Computed values

PET-OMat-S+D3(BJ) (machine-learned potential) run on tetragonal GeSeS (P-4m2), 2 + 2 superlattice finished: Hill shear modulus = 20.01 GPa, Young's modulus (Voigt–Reuss–Hill average) = 51.57 GPa, maximum zone-centre phonon frequency ω_max of the modelled cell = 416.2 cm⁻¹, isotropic Poisson ratio (VRH) = 0.288